gamma′-trinickel aluminide by WC => magnetization M 0.18 μ_B/atom [measured: saturation moment per atom = 0.0563 μB (magnetization measurement)]
IrCoCuAl (space group F-43m), (1 1 0) surface, thickness t = 4.1 Å by r2SCAN meta-GGA => magnetization M 0.53 μ_B/atom
TaCrGaC (space group P-3m1), (11-20) surface, thickness t = 6.0 Å by r2SCAN meta-GGA => magnetization M 0.52 μ_B/atom
NbVMo2F12 (space group I4/mmm) by r2SCAN meta-GGA (remark: not the ground state; doubtful: two programs disagree under PBEsol) => magnetization M 0.47 μ_B/atom